Computed values

Crystal; Space group; System; Method; Remark; Result; expt.
Mg2Y6Ga3Si; #107; -0.8% biaxial strain in the (001) plane; HSE06; -; calculated band gap 0.00 eV; -
TaAu; #129; -2.4% uniaxial strain along [100]; PET-OMAD-S (machine-learned potential); without LO-TO splitting; maximum zone-center phonon frequency (no LO-TO splitting) 177 cm-1; -
GaNbO4; #216; -; r2SCAN; -; "lowest zone-center optical phonon frequency (negative if imaginary) 12.41 cm-1; mean electronic dielectric constant ε∞ 2.351; mean long-wavelength refractive index 1.533; signed birefringence (nε − nω) 0.000"; -
NbNi2; #191; -; PBEsol; -; bulk modulus B 219 GPa; -
Zr4AgAl3; I4/mmm; -; r2SCAN; -; calculated band gap 0.00 eV; -
ordered InP0.2Sb0.8; #82; -; SevenNet-0 (machine-learned potential); -; bulk modulus B 38 GPa; -
Cs2SrFeO6; Fm-3m; -; PET-OMat-S (machine-learned potential); not the ground state; "longitudinal sound velocity vl (polycrystalline) 4.448 km/s; isotropic aggregate VS 2.399 km/s; Debye temperature from elastic constants 308.8 K"; -
Sc2NbB6; #191; -; PBEsol; -; bulk modulus B 237 GPa; -
NaGeSb; #156; -; HSE12; -; calculated minimum vertical band gap 1.130 eV; -
Pb3PtS7Te; #160; -; MS-PBEl; -; formation energy from the elements -0.08 eV atom⁻¹; -
TiNbSnC; #187; -; PET-OMat-S (machine-learned potential); -; formation energy from the elements -0.63 eV atom⁻¹; -
LaSc2Si3; #123; -; rMS-RPBEl; -; formation energy from the elements -0.46 eV atom⁻¹; -
fcc Pd; -; -0.75% biaxial strain in the (111) plane; TPSS; -; "near-Fermi-level density of states (DOS, window half-width ≈ 0.2 eV) 2.184 states/eV per atom; mean Fermi speed 2.935 10⁵ m/s; Drude plasma energy ħω_p averaged over directions 7.372 eV; Drude ħω_p (ab-plane component) 7.483 eV; c-axis Drude plasma frequency 7.144 eV; (ρλ)_avg over directions 4.208 10⁻¹⁶ Ω m²"; unstrained Pd (Fm-3m): plasma energy 6.5 eV (crystalline, Drude range up to 0.16 eV, damping 0.16 eV, optical), plasma energy 6.5 eV (crystalline, Drude fit)
ordered In0.2Ga0.8P0.8Sb0.2; #160; +2.25% shear strain between [11-20] and [1-100]; PET-MAD-S 1.6 (machine-learned potential); without LO-TO splitting; maximum zone-center phonon frequency (no LO-TO splitting) 381 cm-1; -
Hf4SiC2As; #187; -; PET-OMat-S (machine-learned potential); -; formation energy from the elements -0.91 eV atom⁻¹; -
InB3P2Sb2; #35; -; optPBE-vdW; doubtful: it includes the strain energy of another functional's geometry; formation energy from the elements 0.33 eV atom⁻¹; -